Computed values

According to optB86b-vdW, a parallel bilayer of SnS2 on GaS in AbbA AbC stacking (sites labeled bottom to top, uppercase for anions and lowercase for cations, strained to the same lattice parameter) (remark: not checked against measurements; sensitive to the choice of valence shells) has a ΔE_stack (reference: AbbA BcA) of 69.20 meV per unit cell and a distance from the top atomic plane of the lower layer to the bottom atomic plane of the upper layer of 3.685 Å. According to DFT-LDA, a parallel bilayer of HfS2 on GaS in AbbA AbC stacking (sites labeled bottom to top, uppercase for anions and lowercase for cations, strained to the same lattice parameter) (remark: not checked against measurements) has a ΔE_stack (reference: AbbA BcA) of 60.12 meV per unit cell, a distance from the top atomic plane of the lower layer to the bottom atomic plane of the upper layer of 3.513 Å and a potential step (top vacuum minus bottom vacuum) of -183.7 mV. According to optB86b-vdW, a parallel bilayer of PtSe2 on GaSe in AbbA AbC stacking (sites labeled bottom to top, uppercase for anions and lowercase for cations, strained to the same lattice parameter) (remark: not checked against measurements; sensitive to the choice of valence shells) has a ΔE_stack (reference: AbbA BcA) of 85.21 meV per unit cell and a distance from the top atomic plane of the lower layer to the bottom atomic plane of the upper layer of 3.779 Å. According to optB86b-vdW, an untwisted (0°) bilayer of CdBr₂ atop InSe with the bottom-to-top stacking sequence AbbA CaB (sites labeled bottom to top, uppercase for anions and lowercase for cations, strained to the same lattice parameter) (remark: not checked against measurements; sensitive to the choice of valence shells) has a ΔE_stack (reference: AbbA BcA) of -0.51 meV per unit cell and a distance from the top atomic plane of the lower layer to the bottom atomic plane of the upper layer of 3.096 Å.